| Formula | Symmetry | Method | Result | measured |
|---|---|---|---|---|
| halite (NaCl) | - | PBE0 | calculated minimum vertical band gap 7.273 eV | band gap 8.6 eV (298 K) |
| orthorhombic Al2 B2 N3 P1 | Pmm2 | PBE+D3(BJ) | m_e* 0.36 m_e | - |